First-principles data

With HSE, we obtain for monoclinic Sr8YMn15Sb16 in Cm, no. 8 a calculated band gap of 0.00 eV.

With HSE, we obtain for Bi$_3$NbO$_7$ in C222$_1$ a calculated band gap of 3.09 eV.